Compound  System  Functional  Remark  Result
single gas-phase pair of neutral Na and Cu atoms  lowest state found, head-on (180° c.m. scattering), c.m. energies  scalar-relativistic MP2  not checked against measurements  classical turning point at 1 eV 1.737 Å; classical turning point at 3 eV 1.580 Å; classical turning point at 10 eV 1.334 Å; classical turning point at 100 eV 0.861 Å; classical turning point at 300 eV 0.635 Å; classical turning point at 1000 eV 0.4264 Å
single gas-phase pair of neutral Cl and Ga atoms  lowest state found, head-on (180° c.m. scattering), c.m. energies  scalar-relativistic CCSD(T)  not checked against measurements  classical turning point at 1000 eV 0.505 Å; classical turning point at 3000 eV 0.3345 Å